L12 TaRh3 [Pm-3m] / HSE06 / density of states within about 0.4 eV of the Fermi level 0.372 states/eV per atom
Zr2PdAu [P4/mmm] / SCAN+rVV10 / density of states within about 0.4 eV of the Fermi level 0.951 states/eV per atom
TaMn2Ge [P4/mmm], Pb-on-Ta substitution, 1 in 8 / PBEsol / density of states within about 0.4 eV of the Fermi level 0.850 states/eV per atom / net spin moment of the cell 8.772 μB / largest spin moment on one atom 0.682 μB
Mg12PdIn3 [P4/mmm], Ca substituting for Mg (site 1 of 5), 8.33% Ca / PBEsol / density of states within about 0.4 eV of the Fermi level 0.426 states/eV per atom